According to HSE06, tetragonal (P42/nmc) HfO2 with Lu on 18.8% of the cation sites and compensating vacancies on 4.69% of the O sites (stress-free, one quasi-random Hf26Lu6O61 cell) (remark: not checked against measurements; the tetragonal cell is distorted, and is tetragonal only on average; nearer to cubic than to tetragonal) has a min(a_pc, b_pc, c_pc) of 5.112 Å, a second-longest pseudocubic lattice parameter of 5.115 Å and a longest pseudocubic axis of 5.116 Å.
According to PBEsol, antipolar orthorhombic (Pbca) HfO2 with Y on 12.5% of the cation sites, Ge on 6.25% of the cation sites and compensating vacancies on 3.12% of the O sites (stress-free, one quasi-random Hf26Y4Ge2O62 cell) (remark: not checked against measurements) has a min(a_pc, b_pc, c_pc) of 5.050 Å, a second-longest pseudocubic lattice parameter of 5.083 Å and a longest pseudocubic axis of 5.214 Å.
At the LDA level, Sr-doped, O-deficient tetragonal Hf0.5Zr0.5O2 (P42/nmc) with Sr on 3.12% of cation sites and compensating vacancies on 1.56% of O sites (epitaxial constraint: polar phase (111), biaxial strain -1%, orientation of lowest energy for this phase, 1 SQS, Zr16Hf15SrO63) (remark: not checked against measurements; the tetragonal cell is distorted, and is tetragonal only on average) shows a min(a_pc, b_pc, c_pc) of 5.054 Å, a second-longest pseudocubic lattice parameter of 5.065 Å and a longest pseudocubic axis of 5.094 Å.
According to r2SCAN, HfO2 in the polar orthorhombic Pca2_1 phase (ε_xx = ε_yy = -3% referred to the polar phase's (001) plane, this phase's own lowest-energy orientation) (remark: not checked against measurements) has a min(a_pc, b_pc, c_pc) of 4.879 Å, a second-longest pseudocubic lattice parameter of 5.089 Å and a longest pseudocubic axis of 5.300 Å.
At the PBEsol level, ZrO2, tetragonal, S.G. P42/nmc, cation sites 6.25% Al and 6.25% V (0 GPa, Zr28Al2V2O64 quasirandom supercell, single configuration) (remark: not checked against measurements; the tetragonal cell is distorted, and is tetragonal only on average) shows a min(a_pc, b_pc, c_pc) of 5.056 Å, a second-longest pseudocubic lattice parameter of 5.070 Å and a longest pseudocubic axis of 5.196 Å.
At the LDA level, monoclinic (P21/c) Hf0.5Zr0.5O2 with Y on 6.25% of the cation sites and F on 3.12% of the anion sites (stress-free, one quasi-random Hf15Zr15Y2O62F2 cell) (remark: not checked against measurements) shows a min(a_pc, b_pc, c_pc) of 5.097 Å, a second-longest pseudocubic lattice parameter of 5.171 Å and a longest pseudocubic axis of 5.249 Å.
At the r2SCAN+rVV10 level, Ce-doped orthorhombic Pbcn Hf0.5Zr0.5O2 with 6.25% of cation sites doped (epitaxial constraint: polar phase (111), biaxial strain +2%, orientation of lowest energy for this phase, 1 SQS, Hf15Zr15Ce2O64) (remark: not checked against measurements) shows a min(a_pc, b_pc, c_pc) of 5.067 Å, a second-longest pseudocubic lattice parameter of 5.217 Å and a longest pseudocubic axis of 5.526 Å.
According to r2SCAN+rVV10, Sr-doped, O-deficient tetragonal HfO2 (P42/nmc) with Sr on 3.12% of cation sites and compensating vacancies on 1.56% of O sites (epitaxial constraint: polar phase (001), biaxial strain -3%, orientation of lowest energy for this phase, 1 SQS, Hf31SrO63) (remark: not checked against measurements; the tetragonal cell is distorted, and is tetragonal only on average) has a min(a_pc, b_pc, c_pc) of 4.872 Å, a second-longest pseudocubic lattice parameter of 5.086 Å and a longest pseudocubic axis of 5.247 Å.